(110) FeNi₅ surface in P4/mmm, t_film = 6.9 Å by DFT-LDA → electronic DOS in a window of about ±0.2 eV centered on the Fermi energy 1.448 states/eV per atom, spin polarisation near the Fermi level -78.63 %, maximum local spin moment 3.004 μ_B
ScHf₂Pt₂ in P4/mbm, substitutional Mg impurity at the Sc site (MgSc), on 1 of 6 sublattice sites by HISS → electronic DOS in a window of about ±0.4 eV centered on the Fermi energy 0.531 states/eV per atom
CePtIn in P6̄2m, neutral In-on-Pt antisite (InPt) (next to 6 Ce and 3 In), 27-site supercell, all Δμ = 0 relative to the elemental phases by DFT (PBEsol) → E_form 2.1 eV
Pt₃AgCu₈ in Pmmm, substitutional Pd impurity at the Pt site (PdPt) (next to 12 Cu), on 1 of 12 sublattice sites by DFT (PBEsol) → electronic DOS in a window of about ±0.4 eV centered on the Fermi energy 0.455 states/eV per atom
Zr₂TaSe₄STe in Cm by rVV10 → E_form -1.1 eV/atom
Sr2CoOsO6 in I4/m, (100) surface, 8.2 Å film by r2SCAN meta-GGA → workfunction 4.6 eV
Ti₂WMoSe₈ in Imm2 by DFT-LDA → electronic DOS in a window of about ±0.4 eV centered on the Fermi energy 0.325 states/eV per atom
Nb₃Mo₄ in R3m, neutral vacancy on the Mo sublattice (VMo) (next to 7 Mo and 7 Nb), supercell of 28 atoms, under molybdenum-rich conditions by DFT (PBEsol) (remark: doubtful) → E_form 4.5 eV